First-principles data

When the reaction In(OiPr)3* + 3 H* (on O) → In vacancy holding 3 H + In(OiPr)3(g) at a top In atom (originally bonded to 5 O) on clean bixbyite In$_2$O$_3$(111) (periodic surface cell, 1.78 nm² in area) is calculated with HSE06-D3(BJ)//r²SCAN+rVV10 (remark: not checked against measurements; a state may be metastable), the desorption energy (E$_{des}$) of the etch product is 4.47 eV.
When the gas-phase reaction TaF4(NHtBu) → TaF4(NH2) + Me2C=CH2 is calculated with CCSD(T)//PBE0-D3(BJ) (remark: not checked against measurements), the heat of reaction at 298 K (ΔH, negative if exothermic) is 68.2 kJ mol⁻¹.
When Sc$_3$PbC [Pm-3m, cubic] (crystal structure from r2SCAN) is calculated with PBEsol, the Sharvin conductance per unit area through the (001) plane is 0.386 ×10¹⁵ S/m², the Sharvin conductance per unit area through the (110) plane is 0.361 ×10¹⁵ S/m² and the Sharvin conductance per unit area through the (111) plane is 0.360 ×10¹⁵ S/m².
We ran ωB97M-V//ωB97X-D3(BJ) on the gas-phase dissociative electron attachment e⁻ + Pt(MeCp)Me3 → PtMe3 + MeCp⁻ (remark: not checked against measurements) and found that its 0 K thermochemical threshold energy is 1.66 eV.
When the reaction Al (adatom) + Ga (top layer) → Al (top layer) + Ga (adatom) (an adatom's exchange into the top layer) on GaN(10-10) clean surface (slab model with a 1.32 nm² lateral cell) is calculated with RPBE//r²SCAN+rVV10 (remark: not checked against measurements), the reaction energy is -1.74 eV.
When a Ni$_{Si}$ center in zinc-blende silicon carbide (defect density 1e20 cm-3, -1 charge state, 3 unpaired spins, 300 K, BTE-RTA, electron-phonon scattering not included) is calculated with r²SCAN + T-matrix and Boltzmann transport (remark: this method missed its lab check on dopants that give free carriers; the defect's scattering is probably a little low; leaves out scattering by the defect's spin or reorientation; may not be converged in the phonon mesh), the phonon frequency at 50% thermal conductivity accumulation is 2.6 THz and the phonon mean-free-path threshold below which 50% of heat conduction occurs is 2100 nm.
We ran binary-encounter-Bethe (BEB) theory on Hartree-Fock orbitals with an ωB97M-V threshold on gaseous ZnEt(nBu) (name: butyl(ethyl)zinc) (remark: not checked against measurements) and found that its total electron-impact ionization cross section Q$_{ion}$(10 eV) is 0.265 Å², its total electron-impact ionization cross section Q$_{ion}$(12 eV) is 0.755 Å², its total electron-impact ionization cross section Q$_{ion}$(15 eV) is 2.51 Å², its total electron-impact ionization cross section Q$_{ion}$(20 eV) is 6.75 Å², its total electron-impact ionization cross section Q$_{ion}$(30 eV) is 12.9 Å² and its total electron-impact ionization cross section Q$_{ion}$(50 eV) is 18.1 Å².
We ran r²SCAN+rVV10 on wurtzite AlN co-doped with Zn (8.33% of cation sites) and Si (8.33% of cation sites) ((0001) film, +1% biaxial strain, one Al$_{40}$Zn$_4$Si$_4$N$_{48}$ SQS) (remark: not checked against measurements) and found that its low-frequency dielectric constant for E ⊥ c, clamped cell is 8.33 and its ε$_{zz}$ (static, z ∥ c) at constant strain is 9.73.